Computed values

We ran r2SCAN molecular dynamics on the recoil ejection of TiCl from the surface of initially clean TiN(100) surface with Cl added to a coverage of 2.8 × 10¹⁴ cm⁻² (kick along the outward normal to the group TiCl as a whole, which has 5 Ti-N bonds to the surface and whose Ti lies 2.31 Å below the highest atom, 0.71 nm² cell at 0 K, one trajectory after a recoil of 8.573 eV) and found that its net spin moment inside the atomic spheres of the TiCl at 13.32 fs is 0.00 Bohr magnetons, its net spin moment inside the atomic spheres of the TiCl at 24.46 fs is 0.69 Bohr magnetons, its net spin moment inside the atomic spheres of the TiCl at 39.51 fs is 1.31 Bohr magnetons, its net spin moment inside the atomic spheres of the TiCl at 59.11 fs is 1.70 Bohr magnetons, its net spin moment inside the atomic spheres of the TiCl at 84.37 fs is 1.91 Bohr magnetons and its net spin moment inside the atomic spheres of the TiCl at 118.05 fs is 1.93 Bohr magnetons.